H-terminated Si(100)-(2×1) (one H per dimer atom), band of the umbrella of CH3 bonded to O (mixed with the antisymmetric deformation of CH3 bonded to C; antisymmetric deformation of CH3 bonded to O; one mode per cell) at the reacting site after the step Si-H* + Hf(MeCp)2Me(OMe) → Si-Hf(MeCp)2(OMe)* + CH4, 1.2 nm² surface cell by GGA-PBEsol (remark: not checked against measurements; the product may have lower forms) → per-cell infrared absorption intensity for light polarized normal to the surface 0.1 km/mol
monoclinic HfO2 [P21/c], F on O's site next to Sr on Hf's site, in its lowest form at each charge by HSE06 hybrid DFT (remark: not checked against measurements) → change in charged-state formation energy at EF = VBM, q = -1, hydrostatic ΔV/V = -1.5% 257 meV, change in charged-state formation energy at EF = VBM, q = -1, hydrostatic ΔV/V = +1.5% -258 meV, ΔE_form (-2% biaxial strain, (001) plane, q = -1, EF at VBM) 507 meV, ΔE_form (+2% biaxial strain, (001) plane, q = -1, EF at VBM) -487 meV, strain-induced shift in formation energy for charge state q = -1 with EF at the valence band maximum, uniaxial stress along [100], ε = -1% 120 meV, strain-induced shift in formation energy for charge state q = -1 with EF at the valence band maximum, uniaxial stress along [100], ε = +1% -128 meV
orthorhombic Sb2Se3 [Pnma], silver-on-antimony substitution (Ag_Sb), at the 4c position, 6 × Se at ⟨d⟩ = 2.95 Å by r²SCAN+rVV10 with HSE06 band edges (remark: less sure for a partly filled d or f shell; a charge may not be stable) → E(+/0) - E_VBM 0.20 eV, E_CBM - E(+/0) 1.21 eV
amorphous oxide with a metal composition of In:Ga:Zn = 5:1:6, O atom (bonded to 1 In and 3 Zn; 3.04 Å from the defect) at an O vacancy (charge 0; the missing O was bonded to 2 In and 2 Zn; nearest metals In at 1.6 Å, In at 1.9 Å, Zn at 2.3 Å, Zn at 2.7 Å and Zn at 2.9 Å) by r2SCAN meta-GGA (remark: such values missed their lab check; a learned potential made the glass) → ¹⁷O QCC (C_Q) 1.68 MHz, asymmetry parameter η of the electric field gradient tensor 0.83
HfO2 with the monoclinic P21/c structure and dual cation substitution by La (6.25%) and V (6.25%), unstressed, disorder represented by a single Hf28La2V2O64 quasirandom cell by GGA-PBEsol → mean static k value at fixed strain 21.5, lowest principal static dielectric constant at constant strain 16.7, intermediate principal component of the static permittivity tensor (clamped) 22.5, highest principal component of the static clamped-strain permittivity 25.4
free-standing α-Al2O3(0001) slab (corundum, R-3c) with 7 cation layers, 2×2 surface cell of 78 Å² with 1 La on Al sites in the outermost cation layer, unterminated, Miller indices referred to a 4.8 × 4.8 × 13.0 Å cell by PBEsol on r²SCAN+rVV10 geometries (remark: not checked against measurements) → solution energy (taking up hexagonal La2O3 and giving off corundum) -0.243 eV per La, doping-induced change in the vacuum level difference (dopant-side surface minus opposite surface) -1.35 eV
TaN [P-6m2], interstitial Ar, most stable site, Ar takes a site of N and pushes that atom out, Ar next to 6 Ta and 4 N, host N displaced off the lattice sites, Ar taken from Ar gas by r2SCAN meta-GGA (remark: not checked against measurements; the small cell strains the interstitial, raising its energy; a lower, broken-up form of the interstitial isn't counted) → dissolution energy neglecting zero-point vibrations 17.08 eV, ZPE-corrected solution energy 17.15 eV
amorphous oxide with a metal composition of In:Ga:Zn = 1:2:1, O atom (bonded to 1 In and 2 Ga; 3.89 Å from the defect) at an O vacancy with one H 3.9 Å away (charge -1; as H on metal; the missing O was bonded to 2 Ga and 1 Zn; the metals nearest to the vacant site are Ga at 1.3 Å, Ga at 2.1 Å, In at 2.1 Å, Ga at 3.3 Å and Ga at 3.4 Å) by HSE06 on r²SCAN geometries (remark: such values missed their lab check; a learned potential made the glass; metals trap two of the electrons, and in HSE06 such forms are almost never as stable as charge +1; the sign means little, as η is near 1) → ¹⁷O QCC (C_Q) 5.55 MHz
the reaction CH3OH* → CH3O* + H* on Ru(10-15) precovered with 1.2 dmbd per nm², 1.69 nm² cell, dmbd: 2,3-dimethylbutadiene by harmonic transition-state theory on RPBE//rev-vdW-DF2 (remark: any barrier to entering the layer is left out) → log10 of the reactive uptake coefficient at 300 °C, excluding site blocking by the layer -5.0
C-type Y2O3, zirconium-on-yttrium substitution neighboring an yttrium monovacancy (Zr_Y–V_Y), at the lowest point of the migration energy curve by HSE06 hybrid DFT (remark: a rival form or path lies close; not checked against measurements) → min eig(Pij), elastic dipole tensor, q = -2, EF − E_VBM = 0 (positive for expansion) -1.9 eV, median eigenvalue of Pij for q = -2 and EF = Ev (positive = lattice expansion) 1.8 eV, highest elastic dipole principal value for the defect with charge -2, Fermi level at the top of the valence band (expansion positive) 9.9 eV
CoCl2(10-14) surface with one added formula unit of CoCl2, reaction Co* + 2 Cl* + en(g) → CoCl2(en)(g) (en = ethylenediamine) at the added Co atom (originally bonded to 4 Cl), 1.49 nm² supercell by RPBE//r²SCAN+rVV10 (remark: not checked against measurements; its electronic state is in doubt) → ΔE_rxn per atom removed (overall reaction) -1.14 eV
amorphous In-Zn-O with In:Zn = 2:1, In atom (bonded to 6 O; 3.46 Å from the defect) at an O vacancy holding one H (charge +1; as H on metal; the missing O was bonded to 3 In and 1 Zn; nearest metals Zn at 2.0 Å, In at 2.1 Å, In at 2.2 Å, In at 2.8 Å and In at 3.5 Å) by LAK on r²SCAN geometries (remark: such values missed their lab check, which had only other elements; a learned potential made the glass) → ¹¹⁵In quadrupole coupling C_Q (eQV_zz/h) 89 MHz
As-terminated In0.5Ga0.5As(001)/Al2O3 heterostructure, Al atom (bonded to 3 O at 1.82 to 1.90 Å and 2 Al at 2.66 to 2.83 Å; 1.2 Å from the defect's centre; 3.7 Å into the amorphous Al2O3 from the interface) at an O vacancy (charge 0; 2.8 Å into the amorphous Al2O3 from the interface) in a stack by PBEsol ΔSCF on HSE06 geometries (remark: atoms' shifts narrowly missed their lab check; one small model of the interface; the alloy is an ordered stand-in; a final state kept from drawing electrons into an empty level; the frozen core made Al's shifts 12% off in test molecules; not converged with the cell's size) → Al 2p binding energy shift relative to the average inside the defect-free amorphous Al2O3 -0.49 eV, initial-state component of the Al 2p binding-energy shift, referenced to the average peak position inside the pristine a-Al2O3 0.27 eV
the reaction SiH2F2* → SiHF2* + H* on Rh(100) by r²SCAN+rVV10//rev-vdW-DF2 (remark: the same calculation in rev-vdW-DF2 missed its lab check; it probably has a faster way to split; no saddle was found on the path; a reactant or product has no intact minimum) → barrier along the proposed path, relative to the gas-phase reactant -0.30 eV
Ni adatom, S side, on free-standing monolayer Janus 2H-WSSe by rev-vdW-DF2 → equilibrium charge state at midgap 0.00 e
polar orthorhombic (Pca21) Hf0.5Zr0.5O2 with Sr on 6.25% of the cation sites and Ta on 12.5% of the cation sites, σ = 0, Hf13Zr13Ta4Sr2O64 SQS (one configuration), homogeneous P reversal through P4_2/nmc by r²SCAN+rVV10 → average anion displacement during polarization switching, measured against the cations 0.545 Å, Z* of an anion averaged over its travel -1.96 e